Simulation summary

amorphous InGaZnO4 of low density (5.53 g/cm³), Ga atom (bonded to 4 O at 1.80 to 1.87 Å), defect-free, quenched sample 4
functional: r2SCAN with semicore states
remark: such values missed their lab check; a learned potential made the glass; the sign means little, as η is near 1
⁷¹Ga NMR quadrupolar coupling parameter C_Q: -19.1 MHz